Calculated properties

LiLuOF<sub>2</sub> (space group P2<sub>1</sub>/m) was studied in r2SCAN, where its volume equals 11.8 Å³/atom.
TiSbI3Br4 (space group P63mc) was studied in r²SCAN+D4, where its volume equals 41.2 Å³/atom.
LiSb(BO3)2 (space group R-3) was studied in PBEsol, where its volume equals 9.6 Å³/atom.
Within r2SCAN, ZrCoBi (space group F-43m) is found to have a volume of 19.7 Å³/atom.
NaCuCdI<sub>4</sub> (space group I-4) was studied in r2SCAN, where its volume equals 39.2 Å³/atom.
CuMnSeI (space group I2<sub>1</sub>2<sub>1</sub>2<sub>1</sub>) was studied in HSE06, where its volume equals 27.4 Å³/atom.
Within r²SCAN+rVV10, SiH2S (space group C2/m) is found to have a volume of 15.0 Å³/atom.
NaYBe4N4 (space group I4/mcm) was studied in r²SCAN+rVV10, where its volume equals 10.5 Å³/atom.
Within r2SCAN, KCeGa<sub>8</sub> (space group P4/mmm) is found to have a volume of 20.6 Å³/atom.
Within r2SCAN, CuCdPS4 (space group P-42c) is found to have a volume of 22.0 Å³/atom.
Within PBE, VReTcP (space group I-4) is found to have a volume of 13.5 Å³/atom.
LaNb<sub>3</sub>O<sub>6</sub> (space group R32) was studied in r2SCAN, where its volume equals 13.6 Å³/atom.